Calculated properties

Substitutional N on the O site (NO) in AuO [I41/a] (1 of 16 replaced) was studied in DFT (r2SCAN), where its energy of substitution equals 2.42 eV.

The (1 0 0) surface plane of Sc5GeTe4 [I4/m] (13.7 Å thick film) was studied in DFT (r2SCAN), where its specific surface energy equals 0.83 J/m².